Calculated properties

Calculations on monoclinic MgZr2Nb (C2/m) with r²SCAN yield an electrons per atom (filled shells, Zr 4d) of 3.2, a band centre from the Fermi level (filled shells, Zr 4d) of -1.47 eV, an electrons per atom (filled shells, Nb 4d) of 4.3 and a band centre from the Fermi level (filled shells, Nb 4d) of -1.71 eV.

Calculations on trigonal Ca3Ni2Cu2P4 (P-3m1) with r²SCAN yield an electrons per atom (filled shells, Ni 3d) of 8.8, a band centre from the Fermi level (filled shells, Ni 3d) of -2.32 eV, an electrons per atom (filled shells, Cu 3d) of 9.8, a band centre from the Fermi level (filled shells, Cu 3d) of -3.58 eV, an electrons per atom (filled shells, P 3p) of 4.4 and a band centre from the Fermi level (filled shells, P 3p) of -3.56 eV.

Calculations on tetragonal V5RhPd4 (P4/mmm) with r²SCAN yield an electrons per atom (filled shells, V 3d) of 3.8, a band centre from the Fermi level (filled shells, V 3d) of -1.66 eV, an electrons per atom (filled shells, Rh 4d) of 8.2, a band centre from the Fermi level (filled shells, Rh 4d) of -3.26 eV, an electrons per atom (filled shells, Pd 4d) of 9.2 and a band centre from the Fermi level (filled shells, Pd 4d) of -3.82 eV.

With r²SCAN+U, we obtain for orthorhombic Cs2MnSiO4 (Cmc21) an electrons per atom (filled shells, O 2p) of 5.3 and a band centre from the valence band top (filled shells, O 2p) of -3.01 eV.

Calculations on Ag2CuTeSe4 (I-4) with r²SCAN+rVV10 yield an electrons per atom (filled shells, Te 5p) of 3.3, an electrons per atom (filled shells, Se 4p) of 4.6 and a band centre from the Fermi level (filled shells, Se 4p) of -3.31 eV.

Calculations on monoclinic Fr2Mg2Po3 (C2/m) with r²SCAN+rVV10 yield an electrons per atom (filled shells, Po 6p) of 5.3 and a band centre from the valence band top (filled shells, Po 6p) of -1.72 eV.

With r²SCAN+U, we obtain for orthorhombic KCuHfF7 (Cmcm) an electrons per atom (filled shells, K 3p) of 6.0, a band centre from the valence band top (filled shells, K 3p) of -10.11 eV, an electrons per atom (filled shells, Cu 3d) of 9.1, a band centre from the valence band top (filled shells, Cu 3d) of -2.44 eV, an electrons per atom (filled shells, Hf 5d) of 1.4 and a band centre from the valence band top (filled shells, Hf 5d) of -3.88 eV.

With r²SCAN, we obtain for monoclinic PbCeF6 (P2/c) an electrons per atom (filled shells, Pb 6s) of 1.9, a band centre from the valence band top (filled shells, Pb 6s) of -3.88 eV, an electrons per atom (filled shells, Pb 6p) of 0.6, a band centre from the valence band top (filled shells, Pb 6p) of -3.16 eV, an electrons per atom (filled shells, Ce 5d) of 1.1 and a band centre from the valence band top (filled shells, Ce 5d) of -3.34 eV.

With r²SCAN, we obtain for orthorhombic ScZr3 (Pmm2) an electrons per atom (filled shells, Sc 3d) of 1.8, a band centre from the Fermi level (filled shells, Sc 3d) of -1.06 eV, an electrons per atom (filled shells, Zr 4d) of 3.1 and a band centre from the Fermi level (filled shells, Zr 4d) of -1.26 eV.

With r²SCAN, we obtain for rhombohedral InHf3F15 (R-3c) an electrons per atom (filled shells, F 2p) of 5.6 and a band centre from the valence band top (filled shells, F 2p) of -1.74 eV.

With r²SCAN, we obtain for hexagonal MnTa3S6 (P6322) an electrons per atom (filled shells, Mn 3d) of 5.3, a band centre from the Fermi level (filled shells, Mn 3d) of -3.36 eV, an electrons per atom (filled shells, Ta 5d) of 4.0, an electrons per atom (filled shells, S 3p) of 4.5 and a band centre from the Fermi level (filled shells, S 3p) of -4.12 eV.

With r²SCAN, we obtain for orthorhombic Hf6Rh5Ir (Immm) an electrons per atom (filled shells, Hf 5d) of 2.9, a band centre from the Fermi level (filled shells, Hf 5d) of -3.37 eV, an electrons per atom (filled shells, Rh 4d) of 8.3, a band centre from the Fermi level (filled shells, Rh 4d) of -3.39 eV, an electrons per atom (filled shells, Ir 5d) of 7.9 and a band centre from the Fermi level (filled shells, Ir 5d) of -3.82 eV.

With r²SCAN+rVV10, we obtain for tetragonal KLi2I3 (P-4m2) an electrons per atom (filled shells, K 3p) of 6.0, a band centre from the valence band top (filled shells, K 3p) of -13.02 eV, an electrons per atom (filled shells, I 5p) of 5.7 and a band centre from the valence band top (filled shells, I 5p) of -1.18 eV.

Calculations on tetragonal YRuIrB2 (I-4m2) with r²SCAN yield an electrons per atom (filled shells, B 2p) of 2.4 and a band centre from the Fermi level (filled shells, B 2p) of -3.93 eV.

Calculations on monoclinic SrAg2GaF8 (P2/m) with r²SCAN yield an electrons per atom (filled shells, F 2p) of 5.6 and a band centre from the valence band top (filled shells, F 2p) of -3.46 eV.

Calculations on tetragonal Y5IrCu4 (P4/mmm) with r²SCAN yield an electrons per atom (filled shells, Y 4d) of 2.2, a band centre from the Fermi level (filled shells, Y 4d) of -2.17 eV, an electrons per atom (filled shells, Ir 5d) of 8.0, a band centre from the Fermi level (filled shells, Ir 5d) of -2.56 eV, an electrons per atom (filled shells, Cu 3d) of 9.7 and a band centre from the Fermi level (filled shells, Cu 3d) of -3.16 eV.